Calculated properties

According to r2SCAN+rVV10, barium zinc bismuth oxide (Ba2Zn2Bi2O) (P63/mmc) has an unsigned quadrupole coupling constant (QCC) of Bi of 442 MHz, a max. NQR freq. (Bi) of 73.7 MHz, a main component Vzz of the EFG tensor at O of 9.49 ×10²¹ V/m², an asymmetry parameter η of the O EFG tensor of 0.00, an unsigned quadrupole coupling constant (QCC) of O of 5.87 MHz and a max. NQR freq. (O) of 1.76 MHz.
According to r2SCAN, lanthanum palladium germanide (La2PdGe) (P21/m) has an unsigned quadrupole coupling constant (QCC) of Ge of 15.5 MHz and a max. NQR freq. (Ge) of 2.50 MHz.